compound & case & functional & remark & result \\
\hline
non-crystalline MgAl$_2$O$_4$ & one He atom, guest stationary in the most stable position of one cell, its centre 2.5 Å from the nearest atom of the empty glass, nearest guest–host pair He–Mg at 2.51 Å & r²SCAN+rVV10 & a learned potential made the glass & highest harmonic frequency from the guest-only partial Hessian 300 cm-1; harmonic vibrational frequency of the guest's 2nd highest mode with the glass atoms frozen 190 cm-1; 3rd highest harmonic frequency of the guest (host atoms fixed) 160 cm-1 \\
non-crystalline As$_2$Se$_3$ & one CO2 molecule, guest stationary in the most stable position of one cell, its centre 3.07 Å from the nearest atom of the empty glass, nearest guest–host pair O–Se at 3.29 Å & r²SCAN+rVV10 & a learned potential made the glass & highest harmonic frequency from the guest-only partial Hessian 2390 cm-1; harmonic vibrational frequency of the guest's 2nd highest mode with the glass atoms frozen 1350 cm-1; 3rd highest harmonic frequency of the guest (host atoms fixed) 620 cm-1; 4th highest harmonic frequency from the guest-only partial Hessian 600 cm-1; 5th highest harmonic frequency from the guest-only partial Hessian 120 cm-1; 6th highest harmonic frequency from the guest-only partial Hessian 100 cm-1 \\
non-crystalline Y$_2$O$_3$ & one N2 molecule, guest stationary in the most stable position of one cell, its centre 2.06 Å from the nearest atom of the empty glass, nearest guest–host pair N–O at 2.49 Å & r²SCAN+rVV10 & a learned potential made the glass; bonds of the glass change & highest harmonic frequency from the guest-only partial Hessian 2380 cm-1; harmonic vibrational frequency of the guest's 2nd highest mode with the glass atoms frozen 320 cm-1; 3rd highest harmonic frequency of the guest (host atoms fixed) 270 cm-1; 4th highest harmonic frequency from the guest-only partial Hessian 250 cm-1; 5th highest harmonic frequency from the guest-only partial Hessian 210 cm-1; 6th highest harmonic frequency from the guest-only partial Hessian 170 cm-1 \\
non-crystalline Al$_3$O$_3$N & one Kr atom, at one cell's bottleneck, in a ring of 5 Al, 3 N and 2 O atoms, centred 1.85 Å from the nearest atom of the undisturbed glass, closest contact Kr to Al 2.33 Å, at the transition state & r²SCAN+rVV10 & a learned potential made the glass; bonds of the glass change; a lower path may be missing & highest harmonic frequency from the guest-only partial Hessian 300 cm-1; harmonic vibrational frequency of the guest's 2nd highest mode with the glass atoms frozen 190 cm-1 \\
non-crystalline Hf$_2$Si$_2$O$_5$N$_2$ & one Ar atom, guest stationary in the most stable position of one cell, its centre 2.61 Å from the nearest atom of the empty glass, nearest guest–host pair Ar–O at 2.81 Å & r²SCAN+rVV10 & a learned potential made the glass & highest harmonic frequency from the guest-only partial Hessian 170 cm-1; harmonic vibrational frequency of the guest's 2nd highest mode with the glass atoms frozen 130 cm-1; 3rd highest harmonic frequency of the guest (host atoms fixed) 100 cm-1 \\
non-crystalline Y$_2$Si$_2$O$_7$ & one Ne atom, at one cell's bottleneck, in a ring of 3 Y, 1 Si and 4 O atoms, centred 1.74 Å from the nearest atom of the undisturbed glass, closest contact Ne to O 2.27 Å, at the transition state & r²SCAN+rVV10 & a learned potential made the glass; bonds of the glass change & highest harmonic frequency from the guest-only partial Hessian 390 cm-1; harmonic vibrational frequency of the guest's 2nd highest mode with the glass atoms frozen 230 cm-1 \\
amorphous Ta3N5 & one Ar atom, at one cell's bottleneck, in a ring of 5 Ta and 5 N atoms, centred 1.68 Å from the nearest atom of the undisturbed glass, closest contact Ar to N 2.50 Å, at the transition state & r²SCAN+rVV10 & a learned potential made the glass; bonds of the glass change; a lower path may be missing & highest harmonic frequency from the guest-only partial Hessian 320 cm-1; harmonic vibrational frequency of the guest's 2nd highest mode with the glass atoms frozen 300 cm-1 \\
amorphous silicon nitride with excess silicon and 13 at.% incorporated H (SiN:H, simulated as Si$_{52}$N$_{56}$H$_{16}$) & one NH3 molecule, solute at rest in its lowest-energy site in one amorphous cell, centred 2.3 Å from the nearest atom of the solute-free host, minimum solute–host separation r(H–H) = 1.85 Å & r²SCAN+rVV10 & the glass is a bond-switching model; for the intact gas, which may also react with the glass & highest harmonic frequency from the guest-only partial Hessian 3450 cm-1; harmonic vibrational frequency of the guest's 2nd highest mode with the glass atoms frozen 3390 cm-1; 3rd highest harmonic frequency of the guest (host atoms fixed) 3280 cm-1; 4th highest harmonic frequency from the guest-only partial Hessian 1610 cm-1; 5th highest harmonic frequency from the guest-only partial Hessian 1570 cm-1; 6th highest harmonic frequency from the guest-only partial Hessian 1320 cm-1 \\
borosilicate glass with an atomic ratio B:Si = 4:15 (modeled as Si$_{30}$B$_8$O$_{72}$) & one H2O molecule, at one cell's bottleneck, in a ring of 6 Si, 2 B and 8 O atoms, centred 2.18 Å from the nearest atom of the undisturbed glass, closest contact H to O 1.62 Å, at the transition state & r²SCAN+rVV10 & the glass is a bond-switching model & 7th highest harmonic frequency from the guest-only partial Hessian 390 cm-1; 8th highest harmonic frequency from the guest-only partial Hessian 270 cm-1 \\